Crystal; Space group; Method; Result
Ti3C; R-3c; PBEsol+DMFT; "maximum dynamically screened moment of a d shell in the paramagnetic state 0.128 Bohr magnetons; max. instantaneous d moment 1.609 Bohr magnetons; effective mass enhancement 1.208"
Zn3PbHgS3Te2; Cm; optPBE-vdW; cell volume per atom 28 Å^3/atom